Fe6SnGe (space group P4/mmm, tetragonal) was studied in BEEF-vdW, where its mean density of states in a window of roughly ±0.2 eV centred on EF equals 0.822 states/eV per atom, its spin polarization ratio near the Fermi energy equals -21.37 % and its largest on-site spin moment equals 2.407 μ_B.
Within rMS-RPBEl, LaCoNiAs2 (space group I-4m2, tetragonal) (-3% uniaxial strain along [001]) (remark: doubtful: it relaxed to a cell whose proportions differ from the given one's by over 8%) is found to have a V/N of 17.2 A^3/atom.
Ba2LaRuO6 (space group P-1) (at 16 GPa) was studied in DFT (PBEsol) (remark: not the ground state; without LO-TO splitting), where its highest optical phonon frequency at Γ equals 814 cm⁻¹.
Within DFT (PBEsol), BeCu2SnSe2S2 (space group C2, monoclinic) is found to have a ΔHf of -0.46 eV per atom.
LaAg4Zn2 (space group I4/mmm, tetragonal) was studied in DFT (PBEsol), where its V/N equals 18.4 A^3/atom.
MnZnS2 (space group P-4m2, tetragonal) (on the lattice of MnZnSe2) was studied in HSE06 hybrid DFT, where its magnetic moment per atom equals 0.00 μ_B/atom.
Within HSE06 hybrid DFT, In4AlP3Sb2 (space group Imm2, orthorhombic) (at 8 GPa) is found to have a distance from Sb to its farthest first-shell neighbor of 2.683 Å and a ΔV/V0 of -9.938 %.
Within PBEsol+D3(BJ), strontium pyroantimonate weberite is found to have a computed lowest direct bandgap of 1.779 eV.
Within DFT-LDA, Zr4SeS (space group P-6m2, hexagonal) (remark: doubtful: the average over energy may be far from the value at the Fermi level itself, and can even change the other way) is found to have a mean density of states in a window of roughly ±0.2 eV centred on EF of 0.552 states/eV per atom.
Within PET-OMat-S (machine-learned potential), Sr2ZnAlIn2 (space group P1, triclinic) is found to have a highest phonon frequency at q = 0 for the cell used in the calculation of 223.7 cm⁻¹.
VRh2Ir (space group Ama2, orthorhombic) was studied in r2SCAN meta-GGA, where its computed band gap equals 0.00 eV.
Mn2OsAl3 (space group P4/mmm, tetragonal) was studied in MACE-MPA-0 (machine-learned potential), where its elastic stiffness constant C44 equals 110.2 GPa, its Hill-averaged Poisson ratio equals 0.257, its longitudinal acoustic velocity (polycrystalline average) equals 5.243 km/s, its polycrystalline transverse sound velocity equals 2.997 km/s and its Debye temperature from elastic constants equals 416.1 K.